[PBEsol+SOC] Pt6Ni5Al in C2/m, Ir substituting for Pt (next to 1 Al, 7 Ni and 4 Pt), 16.7% Ir: electronic DOS in a window of about ±0.4 eV centered on the Fermi energy = 1.413 states/eV per atom, total spin magnetic moment of the cell = 2.029 Bohr magnetons, largest on-site spin moment = 0.401 Bohr magnetons, maximum absolute m_orb over all atomic sites = 0.037 Bohr magnetons
[DFT-HSE06] monoclinic intermetallic Ta12Ag2Ir13 in Cm, dopants close together: electronic DOS in a window of about ±0.4 eV centered on the Fermi energy = 0.506 states/eV per atom
[DFT-r2SCAN] cubic intermetallic Ba2Sr6Au in Fm-3m: electronic DOS in a window of about ±0.4 eV centered on the Fermi energy = 1.141 states/eV per atom
[DFT-PBEsol] monoclinic ordered TiNbSi1.25Ge0.75 in Pm: electronic DOS in a window of about ±0.4 eV centered on the Fermi energy = 0.550 states/eV per atom
[r2SCAN+SOC] cubic intermetallic Rh3Sn in Pm-3m, Sn-site Zn, 1 out of 8: electronic DOS in a window of about ±0.4 eV centered on the Fermi energy = 0.992 states/eV per atom
[vdW-DF3-opt2] Au13Cu3 in Amm2, neutral Au vacancy (site 6 of 7), 32-atom cell: electronic DOS in a window of about ±0.4 eV centered on the Fermi energy = 0.286 states/eV per atom
[WC] hexagonal ruthenium monoboride in P-6m2, B-site N, x_N = 25%: electronic DOS in a window of about ±0.4 eV centered on the Fermi energy = 0.419 states/eV per atom
[BEEF-vdW] rhombohedral intermetallic Ag3Zn2Al6 in R-3m, Al-site Ga (next to 9 Al and 3 Zn), 1 out of 24: electronic DOS in a window of about ±0.4 eV centered on the Fermi energy = 0.330 states/eV per atom
[DFT (LDA)] Hf6CN5 in C2/m: electronic DOS in a window of about ±0.4 eV centered on the Fermi energy = 0.266 states/eV per atom
[DFT (LDA)] zeta-Cu10Sn3 in P63/m, Sn-site Sb, 1 out of 6: electronic DOS in a window of about ±0.4 eV centered on the Fermi energy = 0.245 states/eV per atom
[r2SCAN+D3(BJ)-ATM] CaCu6Al6 in C2/m, neutral Al vacancy (site 3 of 3), 26-atom cell: electronic DOS in a window of about ±0.4 eV centered on the Fermi energy = 0.328 states/eV per atom
[DFT (LDA)] TaCo4Cu in F-43m, Fe substituting for Cu, 1 in 4: electronic DOS in a window of about ±0.4 eV centered on the Fermi energy = 1.382 states/eV per atom, spin polarization near the Fermi level = -43.23 %, total spin magnetic moment of the cell = 13.45 Bohr magnetons, largest on-site spin moment = 2.680 Bohr magnetons
[PBEsol+SOC] copper titanium telluride Cu2TiTe3, Te-site I (next to 3 Cu and 2 Ti) in a sheet, x_I = 16.7%: electronic DOS in a window of about ±0.4 eV centered on the Fermi energy = 0.608 states/eV per atom
[DFT-r2SCAN] tetragonal intermetallic Ni3Cu in I4/mmm: electronic DOS in a window of about ±0.4 eV centered on the Fermi energy = 1.053 states/eV per atom, spin polarization near the Fermi level = -68.23 %, largest on-site spin moment = 0.624 Bohr magnetons
[DFT-HSE06] RuCu3Al6 in P3m1, Fe substituting for Al (site 3 of 6), 1 in 24: electronic DOS in a window of about ±0.4 eV centered on the Fermi energy = 0.190 states/eV per atom, spin polarization near the Fermi level = -1.25 %, total spin magnetic moment of the cell = 4.126 Bohr magnetons, largest on-site spin moment = 3.563 Bohr magnetons
[DFT-r2SCAN] orthorhombic intermetallic Co7Pd3Ni2 in Amm2, Pd-site Cd (next to 6 Co, 2 Ni and 4 Pd), 1 out of 9: electronic DOS in a window of about ±0.4 eV centered on the Fermi energy = 0.868 states/eV per atom, spin polarization near the Fermi level = -68.29 %, total spin magnetic moment of the cell = 46.8 Bohr magnetons, largest on-site spin moment = 2.064 Bohr magnetons